compound & case & method & remark & ¹⁷O quadrupolar coupling constant C_Q [MHz] \\
\hline
amorphous InGaZnO4 (cooled at 3 K/ps) & O atom (bonded to 1 In and 2 Ga at 1.83 to 2.23 Å), defect-free, quenched sample 2 & r2SCAN with semicore states & such values missed their lab check; a learned potential made the glass & 4.32 \\